Q: What does scalar-relativistic ωB97M-V give for the Ca–Bi pair (neutral atoms, isolated) (lowest state found, impact parameter b = 0, vs. Ecm) (remark: not checked against measurements)?
A: The turning-point distance for a collision energy of 300 eV is 0.904 Å, the turning-point distance for a collision energy of 1000 eV is 0.649 Å and the turning-point distance for a collision energy of 3000 eV is 0.4562 Å.

Task: estimate the scalar-relativistic r2SCAN result for the K–Fe pair (neutral atoms, isolated) (lowest state found, impact parameter b = 0, vs. Ecm) (remark: not checked against measurements).
Answer: turning-point distance for a collision energy of 1000 eV 0.4915 Å and turning-point distance for a collision energy of 3000 eV 0.3288 Å

Q: What does scalar-relativistic r2SCAN give for an isolated pair of neutral H and Ba atoms (lowest electronic state found, head-on collision, by centre-of-mass energy) (remark: not checked against measurements)?
A: The turning-point distance for a collision energy of 1 eV is 1.444 Å, the turning-point distance for a collision energy of 3 eV is 1.322 Å, the turning-point distance for a collision energy of 10 eV is 1.094 Å, the turning-point distance for a collision energy of 30 eV is 0.846 Å, the turning-point distance for a collision energy of 100 eV is 0.582 Å and the turning-point distance for a collision energy of 300 eV is 0.3745 Å.

Task: estimate the scalar-relativistic Hartree-Fock result for an isolated pair of neutral Ni and Rb atoms (lowest electronic state found, head-on collision, by centre-of-mass energy) (remark: not checked against measurements).
Answer: turning-point distance for a collision energy of 3 eV 2.264 Å, turning-point distance for a collision energy of 10 eV 1.656 Å, turning-point distance for a collision energy of 30 eV 1.308 Å, turning-point distance for a collision energy of 100 eV 1.021 Å, turning-point distance for a collision energy of 300 eV 0.803 Å and turning-point distance for a collision energy of 1000 eV 0.588 Å

Q: What does scalar-relativistic Hartree-Fock give for the Se–Lu pair (neutral atoms, isolated) (lowest state found, impact parameter b = 0, vs. Ecm) (remark: not checked against measurements)?
A: The turning-point distance for a collision energy of 1000 eV is 0.669 Å and the turning-point distance for a collision energy of 3000 eV is 0.4924 Å.

Task: estimate the scalar-relativistic CCSD(T) result for the W–Pb pair (neutral atoms, isolated) (lowest state found, impact parameter b = 0, vs. Ecm) (remark: not checked against measurements; lacks spin-orbit coupling, which matters here).
Answer: turning-point distance for a collision energy of 30 eV 1.582 Å and turning-point distance for a collision energy of 100 eV 1.294 Å

Q: What does scalar-relativistic ωB97M-V give for the Rh–Te pair (neutral atoms, isolated) (lowest state found, impact parameter b = 0, vs. Ecm) (remark: not checked against measurements)?
A: The turning-point distance for a collision energy of 1000 eV is 0.715 Å and the turning-point distance for a collision energy of 3000 eV is 0.516 Å.

Task: estimate the scalar-relativistic Hartree-Fock result for the Co–Br pair (neutral atoms, isolated) (lowest state found, impact parameter b = 0, vs. Ecm) (remark: not checked against measurements).
Answer: turning-point distance for a collision energy of 1 eV 1.827 Å, turning-point distance for a collision energy of 3 eV 1.732 Å, turning-point distance for a collision energy of 10 eV 1.539 Å, turning-point distance for a collision energy of 30 eV 1.293 Å, turning-point distance for a collision energy of 100 eV 1.019 Å and turning-point distance for a collision energy of 300 eV 0.797 Å

Task: estimate the scalar-relativistic Hartree-Fock result for the Na–Pd pair (neutral atoms, isolated) (lowest state found, impact parameter b = 0, vs. Ecm) (remark: not checked against measurements).
Answer: turning-point distance for a collision energy of 1 eV 2.026 Å, turning-point distance for a collision energy of 3 eV 1.788 Å, turning-point distance for a collision energy of 10 eV 1.495 Å, turning-point distance for a collision energy of 30 eV 1.239 Å, turning-point distance for a collision energy of 100 eV 0.965 Å and turning-point distance for a collision energy of 300 eV 0.721 Å

Q: What does scalar-relativistic Hartree-Fock give for the H–Ir pair (neutral atoms, isolated) (lowest state found, impact parameter b = 0, vs. Ecm) (remark: not checked against measurements)?
A: The turning-point distance for a collision energy of 300 eV is 0.3739 Å, the turning-point distance for a collision energy of 1000 eV is 0.2244 Å and the turning-point distance for a collision energy of 3000 eV is 0.1307 Å.

Task: estimate the scalar-relativistic Hartree-Fock result for the Nb–Ba pair (neutral atoms, isolated) (lowest state found, impact parameter b = 0, vs. Ecm) (remark: not checked against measurements).
Answer: turning-point distance for a collision energy of 1000 eV 0.714 Å and turning-point distance for a collision energy of 3000 eV 0.511 Å

Q: What does scalar-relativistic r2SCAN give for the Sr–I pair (neutral atoms, isolated) (lowest state found, impact parameter b = 0, vs. Ecm) (remark: not checked against measurements)?
A: The turning-point distance for a collision energy of 1000 eV is 0.702 Å and the turning-point distance for a collision energy of 3000 eV is 0.494 Å.

Q: What does scalar-relativistic MP2 give for the P–S pair (neutral atoms, isolated) (lowest state found, impact parameter b = 0, vs. Ecm) (remark: not checked against measurements)?
A: The turning-point distance for a collision energy of 1 eV is 1.493 Å, the turning-point distance for a collision energy of 3 eV is 1.446 Å, the turning-point distance for a collision energy of 10 eV is 1.334 Å, the turning-point distance for a collision energy of 30 eV is 1.165 Å, the turning-point distance for a collision energy of 100 eV is 0.902 Å and the turning-point distance for a collision energy of 300 eV is 0.638 Å.

Q: What does scalar-relativistic LDA give for an isolated pair of neutral Mg and Ni atoms (lowest electronic state found, head-on collision, by centre-of-mass energy) (remark: not checked against measurements)?
A: The turning-point distance for a collision energy of 1000 eV is 0.4334 Å and the turning-point distance for a collision energy of 3000 eV is 0.2871 Å.

Q: What does scalar-relativistic LDA give for the Zr–Au pair (neutral atoms, isolated) (lowest state found, impact parameter b = 0, vs. Ecm) (remark: not checked against measurements)?
A: The turning-point distance for a collision energy of 1000 eV is 0.725 Å and the turning-point distance for a collision energy of 3000 eV is 0.529 Å.

Q: What does scalar-relativistic ωB97M-V give for the Mn–Os pair (neutral atoms, isolated) (lowest state found, impact parameter b = 0, vs. Ecm) (remark: not checked against measurements; lacks spin-orbit coupling, which matters here)?
A: The turning-point distance for a collision energy of 1 eV is 1.880 Å, the turning-point distance for a collision energy of 3 eV is 1.704 Å, the turning-point distance for a collision energy of 10 eV is 1.463 Å, the turning-point distance for a collision energy of 30 eV is 1.273 Å and the turning-point distance for a collision energy of 100 eV is 1.053 Å.

Task: estimate the scalar-relativistic PBE0 result for the N–Ta pair (neutral atoms, isolated) (lowest state found, impact parameter b = 0, vs. Ecm) (remark: not checked against measurements; lacks spin-orbit coupling, which matters here).
Answer: turning-point distance for a collision energy of 1 eV 1.304 Å, turning-point distance for a collision energy of 3 eV 1.270 Å, turning-point distance for a collision energy of 10 eV 1.184 Å, turning-point distance for a collision energy of 30 eV 1.045 Å and turning-point distance for a collision energy of 100 eV 0.848 Å

Q: What does scalar-relativistic PBE0 give for the Sb–I pair (neutral atoms, isolated) (lowest state found, impact parameter b = 0, vs. Ecm) (remark: not checked against measurements)?
A: The turning-point distance for a collision energy of 1000 eV is 0.743 Å and the turning-point distance for a collision energy of 3000 eV is 0.534 Å.

Task: estimate the scalar-relativistic MP2 result for the Rb–Sn pair (neutral atoms, isolated) (lowest state found, impact parameter b = 0, vs. Ecm) (remark: not checked against measurements).
Answer: turning-point distance for a collision energy of 1 eV 2.422 Å, turning-point distance for a collision energy of 3 eV 2.216 Å, turning-point distance for a collision energy of 10 eV 1.864 Å, turning-point distance for a collision energy of 30 eV 1.544 Å, turning-point distance for a collision energy of 100 eV 1.208 Å and turning-point distance for a collision energy of 300 eV 0.936 Å

Task: estimate the scalar-relativistic CCSD(T) result for the Cl–Au pair (neutral atoms, isolated) (lowest state found, impact parameter b = 0, vs. Ecm) (remark: not checked against measurements; less sure, as one determinant describes the pair poorly).
Answer: turning-point distance for a collision energy of 1000 eV 0.609 Å

Task: estimate the scalar-relativistic ωB97M-V result for the H–Ca pair (neutral atoms, isolated) (lowest state found, impact parameter b = 0, vs. Ecm) (remark: not checked against measurements).
Answer: turning-point distance for a collision energy of 1000 eV 0.1343 Å and turning-point distance for a collision energy of 3000 eV 0.0637 Å

Task: estimate the scalar-relativistic r2SCAN result for the Rh–I pair (neutral atoms, isolated) (lowest state found, impact parameter b = 0, vs. Ecm) (remark: not checked against measurements).
Answer: turning-point distance for a collision energy of 1 eV 1.928 Å, turning-point distance for a collision energy of 3 eV 1.849 Å, turning-point distance for a collision energy of 10 eV 1.688 Å, turning-point distance for a collision energy of 30 eV 1.483 Å, turning-point distance for a collision energy of 100 eV 1.224 Å and turning-point distance for a collision energy of 300 eV 0.975 Å

Q: What does scalar-relativistic MP2 give for the Ca–Lu pair (neutral atoms, isolated) (lowest state found, impact parameter b = 0, vs. Ecm) (remark: not checked against measurements; less sure, as one determinant describes the pair poorly)?
A: The turning-point distance for a collision energy of 3 eV is 2.184 Å.

Q: What does scalar-relativistic Hartree-Fock give for the Ar–Sn pair (neutral atoms, isolated) (lowest state found, impact parameter b = 0, vs. Ecm) (remark: not checked against measurements)?
A: The turning-point distance for a collision energy of 1000 eV is 0.594 Å and the turning-point distance for a collision energy of 3000 eV is 0.3998 Å.

Task: estimate the scalar-relativistic Hartree-Fock result for the Ag–Hg pair (neutral atoms, isolated) (lowest state found, impact parameter b = 0, vs. Ecm) (remark: not checked against measurements).
Answer: turning-point distance for a collision energy of 1 eV 2.370 Å, turning-point distance for a collision energy of 3 eV 2.118 Å, turning-point distance for a collision energy of 10 eV 1.836 Å, turning-point distance for a collision energy of 30 eV 1.574 Å, turning-point distance for a collision energy of 100 eV 1.277 Å and turning-point distance for a collision energy of 300 eV 1.010 Å

Task: estimate the scalar-relativistic PBE0 result for the Ca–Br pair (neutral atoms, isolated) (lowest state found, impact parameter b = 0, vs. Ecm) (remark: not checked against measurements).
Answer: turning-point distance for a collision energy of 1000 eV 0.540 Å and turning-point distance for a collision energy of 3000 eV 0.3711 Å

Task: estimate the scalar-relativistic Hartree-Fock result for an isolated pair of neutral P and Fe atoms (lowest electronic state found, head-on collision, by centre-of-mass energy) (remark: not checked against measurements).
Answer: turning-point distance for a collision energy of 1000 eV 0.461 Å and turning-point distance for a collision energy of 3000 eV 0.3048 Å

Task: estimate the scalar-relativistic r2SCAN result for the Al–Y pair (neutral atoms, isolated) (lowest state found, impact parameter b = 0, vs. Ecm) (remark: not checked against measurements).
Answer: turning-point distance for a collision energy of 1 eV 2.060 Å, turning-point distance for a collision energy of 3 eV 1.883 Å, turning-point distance for a collision energy of 10 eV 1.596 Å, turning-point distance for a collision energy of 30 eV 1.323 Å, turning-point distance for a collision energy of 100 eV 1.017 Å and turning-point distance for a collision energy of 300 eV 0.735 Å

Task: estimate the scalar-relativistic MP2 result for the Pd–W pair (neutral atoms, isolated) (lowest state found, impact parameter b = 0, vs. Ecm) (remark: not checked against measurements; lacks spin-orbit coupling, which matters here).
Answer: turning-point distance for a collision energy of 1 eV 1.816 Å, turning-point distance for a collision energy of 3 eV 1.732 Å, turning-point distance for a collision energy of 10 eV 1.594 Å, turning-point distance for a collision energy of 30 eV 1.406 Å and turning-point distance for a collision energy of 100 eV 1.171 Å

Task: estimate the scalar-relativistic r2SCAN result for an isolated pair of neutral O and Zn atoms (lowest electronic state found, head-on collision, by centre-of-mass energy) (remark: not checked against measurements).
Answer: turning-point distance for a collision energy of 1000 eV 0.3897 Å and turning-point distance for a collision energy of 3000 eV 0.2464 Å

Task: estimate the scalar-relativistic Hartree-Fock result for the C–Mg pair (neutral atoms, isolated) (lowest state found, impact parameter b = 0, vs. Ecm) (remark: not checked against measurements).
Answer: turning-point distance for a collision energy of 1000 eV 0.271 Å and turning-point distance for a collision energy of 3000 eV 0.147 Å

Task: estimate the scalar-relativistic Hartree-Fock result for the O–Au pair (neutral atoms, isolated) (lowest state found, impact parameter b = 0, vs. Ecm) (remark: not checked against measurements).
Answer: turning-point distance for a collision energy of 1000 eV 0.4942 Å and turning-point distance for a collision energy of 3000 eV 0.3338 Å